Computed values

| Compound | Functional | Remark | Result |
|---|---|---|---|
| film of Ir (111) on BaWO4 (001) (scheelite structure) | r2SCAN+rVV10 | - | metal–substrate distance 2.15 Å |
| SiO2 (001) (I-42d)/rhombohedral BaTiF6 (01-12) junction, lattice match 3 | r2SCAN+rVV10 with HSE06 band edges | - | valence band offset ΔEv (positive if lower in BaTiF6) 0.802 eV; conduction band offset ΔEc (positive if lower in BaTiF6) 1.99 eV |
| cubic Al (110)/tetragonal SrMoO4 (001) stack, lattice match 2 | r2SCAN+rVV10 | - | shortest nearest-neighbour distance across the interface 1.82 Å; interface dipole 0.610 eV |
| HfSSe/Mo0.25W0.75Te2 bilayer | r2SCAN+rVV10 with HSE06 band edges | unreliable, as it has next to no gap; this method failed a lab check: barrier for holes | valence band offset ΔEv (positive if lower in HfSSe) 1.27 eV |
| hexagonal HfB2 (10-11)/cubic MgO (100) | r2SCAN+rVV10 with HSE06 band edges | this method failed a lab check: a barrier's change between two metals on one substrate | n-type Schottky barrier 2.94 eV; p-type Schottky barrier 3.75 eV |
| cubic Ni (111)/trigonal BaMg2P2 (10-11) stack | r2SCAN+rVV10 | this method failed a lab check: work of separation | ideal work of separation 1.59 J m⁻² |
| Fm-3m Ag(110) on Im-3 IrP3(110), fit 2 | r2SCAN+rVV10 | - | shortest nearest-neighbour distance across the interface 2.56 Å; interface dipole -0.156 eV |
| tetragonal YPO4 (100)/hexagonal SrIn2P2 (0001) stack | r2SCAN+rVV10 | - | ideal work of separation 0.856 J m⁻²; shortest nearest-neighbour distance across the interface 2.23 Å; interface dipole -0.302 eV |